DFT results

PBEsol on HSE06 geometries predicts that the C interstitial in beta-silicon nitride [P63/m, #176] (charge 0, spin 1, about Cs symmetry, nucleus: N with 3 Si at 1.72 to 1.74 Å, 4.03 Å from the atom with the most spin, mean of 2 alike) has a ¹⁴N Fermi contact hyperfine constant of 1.12 MHz, a ¹⁴N anisotropic hyperfine constant b (A∥ = a + 2b) of 0.53 MHz, a CQ(¹⁴N) of -2.10 MHz and a N↑ − N↓ in the atom's Voronoi cell of 0.018 electrons.

DD-r2SCAN gives a C-on-O substitution neighboring the H interstitial in monoclinic hafnia [P21/c, #14] (O site, CN = 3 (Hf), d_avg = 2.08 Å, M = 0 μB (q = +1), 1 μB (q = 0)) (remark: it has rearranged away from the named sites; one charge is never the lowest (negative U)) a (+1/0) level relative to the valence band maximum of 3.41 eV and a (+1/0) level's depth below the conduction band minimum of 3.17 eV.

B2GP-PLYP-D3(BJ)//ωB97X-D3(BJ) gives the gas-phase dissociative electron attachment e⁻ + TiCpF3 → TiF3⁻ + Cp (remark: not checked against measurements) a thermochemical threshold Eth(0 K) of 2.36 eV.

r2SCAN + defect scattering theory gives Ar on Ru's site in Ru [P63/mmc] a Tr(Δρ0)/(3c) (c → 0) of 11.4 μΩ cm per at.%, an a-axis residual resistivity per atomic percent in the dilute limit of 12.2 μΩ cm per at.% and a residual resistivity increase per at.% of defects along [001], dilute limit of 9.59 μΩ cm per at.%.

HSE06 gives a Cr-on-Ta substitution in anosovite-type tantalum(V) nitride (site 8f (6 × N, mean bond length 2.09 Å)) a nearest-neighbor Cr-N distance (charge state -2) of 2.03 Å and an off-center displacement of Cr (charge state -2) of 0.08 Å.

r²SCAN gives a Si-on-N substitution in Ti2CN [I41/amd, #141] (ordered phase of the alloy) a Bader charge on Si of -1.05 e, a Si magnetic moment of 0.0 μB, a relaxation volume ΔV_rel of 12.6 Å3 and a nearest Si–Ti separation of 2.31 Å.

PBEsol gives silica [P3121, #152] (α-quartz phase, tensile loading in the [2-1-13] direction, remaining stresses relaxed to zero) (remark: the indices depend on the axes' setting, which may be turned 180° about c from the usual one) a true axial stress σt under 6.9% tensile strain of 5.54 GPa, a true axial stress σt under 7.2% tensile strain of 6.11 GPa, a true axial stress σt under 7.5% tensile strain of 6.64 GPa, a true axial stress σt under 8.1% tensile strain of 7.81 GPa, a true axial stress σt under 8.8% tensile strain of 8.94 GPa and a true axial stress σt under 10% tensile strain of 11.2 GPa.

HSE06 on r2SCAN+rVV10 geometries predicts that a bilayer of WSSe (S-W-Se from the bottom) in AbA BcB stacking (sites labeled bottom to top, uppercase for anions and lowercase for cations) (remark: not checked against measurements) has a vacuum-aligned VBM at Γ (upper-side vacuum) of -4.716 eV, a layer-projected weight of the valence band maximum (VBM) on layer 1 from the bottom of 81 %, a layer-projected weight of the valence band maximum (VBM) on layer 2 from the bottom of 19 %, a K-valley conduction band edge Ec relative to the vacuum level on the upper side of -3.264 eV, a fraction of the CBM state localized on layer 1 from the bottom of 0.00 % and a fraction of the CBM state localized on layer 2 from the bottom of 100 %.

r2SCAN with semicore states gives an O atom (bonded to 4 In at 2.08 to 2.41 Å) in In2O3 (amorphous) (pristine, quenched model 1) (remark: such values missed their lab check; a learned potential made the glass) a C_Q (e²qQ/h) of ¹⁷O of 1.64 MHz.

RPBE//rev-vdW-DF2 predicts that the reaction Ir(acac)(CO)2* → Ir(CH3C(O)CC(CH3)O)(CO)2* + H* on Ir(111) (acac: acetylacetonate) (remark: this method puts whole depositions too far uphill) has a reaction energy E_rxn, non-interacting separate adsorbates of 0.31 eV.

ωB97M-V/C-PCM//B3LYP-D4 predicts that the aqueous cleavage of the Si-Si bond of Si(SiH3)F2-SiH3 (a cluster model of silicon) by water (helped by ethylenediamine) (3 further explicit waters, etchant at 1 mol/L, associative path) (remark: this method missed its lab check; the change with temperature is unreliable) has a base-10 logarithm of the per-bond Eyring rate in s⁻¹ at 80 °C and an etchant concentration of 1 mol L⁻¹ of 6.4.

HISS + one-dimensional multiphonon theory with HSE06 coupling gives N on Ga's site in wurtzite GaN [P63mc] (net spin 0 μB at charge +2 and 1 μB at charge +1, in a metastable form at charge +1) (remark: a lower electronic state was found; depends on where the coupling is taken; such values missed their lab check badly, and real capture can be far faster) a direct multiphonon hole capture cross-section at 300 K, charge state +1 of 2.4e-16 cm².

HSE06 on r2SCAN+rVV10 geometries predicts that polar o-HfO2 with 18.8% of the cations replaced by Y and 4.69% of the O sites left vacant as compensation (σ = 0, single SQS configuration, Hf26Y6O61) (remark: not checked against measurements; the polar phase is strongly distorted) has a calculated E_gap (counting any defect levels) of 5.55 eV.

transition-state theory with Eckart tunneling on PW6B95-D3(BJ)//ωB97X-D3(BJ) gives the gas-phase ligand-exchange reaction WCl6 + SiH2Cl2 → WHCl5 + SiHCl3 (remark: not checked against measurements) a log₁₀ of the rate coefficient in cm³ molecule⁻¹ s⁻¹ at 100 °C in the high-pressure limit of -26.9, a log₁₀ of the rate coefficient in cm³ molecule⁻¹ s⁻¹ at 200 °C in the high-pressure limit of -24.3, a log₁₀ of the rate coefficient in cm³ molecule⁻¹ s⁻¹ at 300 °C in the high-pressure limit of -22.6 and a log₁₀ of the rate coefficient in cm³ molecule⁻¹ s⁻¹ at 400 °C in the high-pressure limit of -21.4.

HSE06-D3(BJ)//r2SCAN+rVV10 gives the reaction MoCl5 → MoCl4* + Cl* at a full inhibitor layer of aniline (bound by aniline + OH* → C6H6N* + H2O; 3.9 per nm²), less one molecule per cell, on amorphous Ta2O5 with 4.7 OH per nm² (1.27 nm² cell) (remark: not checked against measurements; an unconfirmed saddle; one patch of a glass that a learned potential made; the slab has a lower form) an ETS relative to the separated reactants of -0.70 eV.

binary-encounter-Bethe (BEB) theory on Hartree-Fock orbitals with an ωB97M-V threshold predicts that gaseous ScH(NHMe)2 (name: hydridobis(methylamido)scandium) (remark: not checked against measurements; Hartree-Fock's electronic state may differ from DFT's) has a total electron ionization (EI) cross-section maximum of 14.7 Å² and an energy of the electron-impact ionisation cross-section maximum of 74 eV.

scalar-relativistic r2SCAN predicts that a free pair of neutral carbon and selenium atoms (b = 0 trajectory on the lowest electronic state found, as a function of relative translational energy) (remark: not checked against measurements) has a closest-approach distance at 1 eV of 1.277 Å, a closest-approach distance at 3 eV of 1.241 Å, a closest-approach distance at 10 eV of 1.152 Å, a closest-approach distance at 30 eV of 1.009 Å, a closest-approach distance at 100 eV of 0.788 Å and a closest-approach distance at 300 eV of 0.566 Å.

r2SCAN on PBEsol geometries predicts that randomly placed Ti atoms on Si sites in TiSi2 [Cmcm] (3.0 per 100 lattice sites, or 5% of the Si sites) has an approximate percentage of the projected density of states at EF on Ti atoms of 88 % and an approximate percentage of the projected density of states at EF on Si atoms of 12 %.

HISS predicts that interstitial H in amorphous Ga-Zn oxide (Ga:Zn = 1:5) (mean over sites, Fermi level at the conduction band minimum, against ½H2) (remark: a learned potential made the glass; not checked against measurements) has an E^f (q = +1) of -0.17 eV and a defect formation energy for q = -1, with only the hydride counted at q = -1 of 0.18 eV.

r2SCAN-D4//ωB97X-D3(BJ) predicts that the gas-phase dissociative electron attachment e⁻ + MoCp(CO)(NO) → MoCp(CO) + NO⁻ (remark: not checked against measurements; a ground state's spin is unsure) has a thermochemical threshold Eth(0 K) of 3.43 eV.

HSE06 predicts that polar orthorhombic (Pca21) Hf0.5Zr0.5O2 with Bi on 18.8% of the cation sites and compensating vacancies on 4.69% of the O sites (stress-free, one quasi-random Hf13Zr13Bi6O61 cell, single domain, axis 1 the long one and 3 along the polarization as counted from fluorite) (remark: not checked against measurements) has a C11 of 299 GPa, a C22 of 301 GPa, a C33 of 324 GPa, a C23 of 117 GPa, a C13 of 93 GPa and a C12 of 123 GPa.

RPBE ΔSCF on r2SCAN+rVV10 geometries gives an F atom (bonded to Si, and to Ti of the surface; one of 4 alike) of intact adsorbed SiF4 on clean TiN(100) slab (θ = 0.86 nm⁻²) (remark: not checked against measurements) a F 1s CLS vs. Si-bonded F in gas-phase SiF4 (WF of the adsorbate-free surface added) of -4.85 eV.

scalar-relativistic CCSD(T) gives an isolated pair of neutral He and Cs atoms (lowest electronic state found, classical scattering by the repulsive part of the potential, by centre-of-mass energy) (remark: not checked against measurements) a transport cross-section σtr at E = 100 eV of 2.07 Å², a transport cross-section σtr at E = 300 eV of 1.01 Å² and a transport cross-section σtr at E = 1000 eV of 0.393 Å².

r²SCAN predicts that heavily doped GaAs (F-43m) with 3.7% substitution of Ga by Si ([Si] = 8.1×10²⁰ cm⁻³) (without spin-orbit coupling, periodic arrangement of neutral dopant atoms, undoped bulk r2SCAN cell dimensions) (remark: the same calculation in HSE06 missed its lab check) has an increase in the optical gap ΔEg,opt (undoped host, rigid bands, equal electron density) of 0.826 eV, an optical effective mass of the undoped host in the rigid-band approximation at the same electron concentration of 0.204 m₀ and an unscreened plasma energy Ep for an equal density of conduction electrons in the frozen band structure of the undoped crystal of 2.34 eV.